First-principles data

* cubic Al1 As1 (#216), recoiling As atom, primary knock-on atom with 4 bonds to Al, directed along [0.17 -1 0.01], 48° from head-on with a bonded neighbor, aimed 1.6 Å wide of the Al atom 4.4 Å ahead, 144-atom system at 0 K: r2SCAN molecular dynamics maximum PKA displacement at a recoil energy of 17.2 eV 6.01 Å
* AlF3, recoiling F atom, α-AlF3 structure, bonded to 2 Al, 176-atom cell at 0 K, kicked along [0.7 0.3 -1 0.95], 28° from pointing at a bonded neighbour, on a line that passes 0.8 Å from the F atom 5.0 Å ahead: r2SCAN molecular dynamics maximum PKA displacement at a recoil energy of 35.7 eV 4.01 Å, maximum PKA displacement at a recoil energy of 39.1 eV 4.24 Å, maximum PKA displacement at a recoil energy of 42.8 eV 4.41 Å
* Hf1 O2, recoiling O atom, monoclinic P2_1/c baddeleyite structure with a < b < c and β = 99°, CN = 3 (Hf), 192-atom cell, 0 K, knock-on direction [0.28 -0.91 -1], 45° off aiming at a bonded neighbour, line of flight 0.3 Å from the O atom 2.5 Å in front: r2SCAN molecular dynamics (remark: the pseudopotentials are a few % off in the closest collision) maximum PKA displacement at a recoil energy of 39.1 eV 2.67 Å
* N2 O1 Si2, recoiling Si atom, sinoite structure, axes c < b < a, bonded to 3 N and 1 O, 200-atom cell at 0 K, recoil about 3° off [010] and 31° from pointing at a bonded neighbour, passing 0.9 Å from the N atom 1.5 Å ahead: r2SCAN molecular dynamics maximum PKA displacement at a recoil energy of 42.8 eV 5.72 Å, maximum PKA displacement at a recoil energy of 46.9 eV 6.11 Å, maximum PKA displacement at a recoil energy of 51.4 eV 6.52 Å
* BN, recoiling B atom, hexagonal BN structure, bonded to 3 N, 192-atom cell at 0 K, at r2SCAN+rVV10's lattice, kicked along [0.82 0.18 -1 0.92], 69° from pointing at a bonded neighbour, on a line that passes 0.7 Å from the B atom 4.3 Å ahead: r2SCAN molecular dynamics maximum PKA displacement at a recoil energy of 24.8 eV 3.18 Å, maximum PKA displacement at a recoil energy of 29.7 eV 3.52 Å, maximum PKA displacement at a recoil energy of 32.6 eV 3.79 Å, maximum PKA displacement at a recoil energy of 35.7 eV 5.91 Å
* O2 Si1, recoiling Si atom, low-quartz structure, struck atom bound to 4 O, 0 K box of 180 atoms, launched ca. 3° off the [0001] direction and 42° off a direct hit on a bonded atom, O lying 4.3 Å ahead at a lateral offset of 0.9 Å: r2SCAN molecular dynamics maximum PKA displacement at a recoil energy of 11.9 eV 0.96 Å, maximum PKA displacement at a recoil energy of 17.2 eV 1.40 Å, maximum PKA displacement at a recoil energy of 20.6 eV 1.86 Å, maximum PKA displacement at a recoil energy of 24.8 eV 2.95 Å, maximum PKA displacement at a recoil energy of 29.7 eV 3.41 Å, maximum PKA displacement at a recoil energy of 35.7 eV 3.85 Å
* N4 Si3, recoiling N atom, β-Si3N4 lattice, site on a triad axis, 3-fold coordinated by Si, cell size 182 atoms, temperature 0 K, recoil misaligned from [-1010] by ca. 3° and aimed 50° off a bonded neighbour, Si atom at a lateral offset of 1.3 Å and a forward distance of 1.1 Å: r2SCAN molecular dynamics maximum PKA displacement at a recoil energy of 18.8 eV 2.76 Å
* Ga1 In1 O4 Zn1, recoiling O atom, layered, Ga/Zn-ordered structure, axes b < a < c, bonded to 2 Ga and 2 Zn, 182-atom cell at 0 K, kicked about 3° off [-100], 58° from pointing at a bonded neighbour, on a line that passes 0.5 Å from the Ga atom 3.9 Å ahead: r2SCAN molecular dynamics (remark: may be off, as a trajectory didn't conserve energy well) maximum PKA displacement at a recoil energy of 22.6 eV 4.14 Å, maximum PKA displacement at a recoil energy of 24.8 eV 4.28 Å
* GaP (F-43m), recoiling Ga atom, bonded to 4 P, 144-atom cell at 0 K, kicked along [1 1 0.17], 28° from pointing at a bonded neighbour, on a line that passes 0.5 Å from the Ga atom 3.8 Å ahead: r2SCAN molecular dynamics maximum PKA displacement at a recoil energy of 6.91 eV 1.77 Å, maximum PKA displacement at a recoil energy of 8.29 eV 1.97 Å, maximum PKA displacement at a recoil energy of 9.95 eV 2.16 Å, maximum PKA displacement at a recoil energy of 11.9 eV 2.32 Å, maximum PKA displacement at a recoil energy of 14.3 eV 2.49 Å, maximum PKA displacement at a recoil energy of 17.2 eV 2.69 Å